With r2SCAN ΔSCF, we obtain for an O atom (of a hydroxyl; neighbours Zn at 2.03 Å (which has 4 O), Zn at 2.07 Å (4 O), In at 2.33 Å (6 O); H at 0.965 Å; 0.97 Å from the defect) at interstitial H (charge +1; as a hydroxyl; nearest metals Zn at 2.6 Å, Zn at 2.6 Å, Zn at 2.7 Å, In at 2.9 Å and Ga at 3.1 Å) in amorphous InGaZnO4 (cooled at 270 K/ps) (remark: a learned potential made the glass; without the cell's charged background, about 0.2 eV higher per unit of positive charge) an O 1s XPS binding energy shift vs. the mean over O atoms in the defect-free film of 1.58 eV.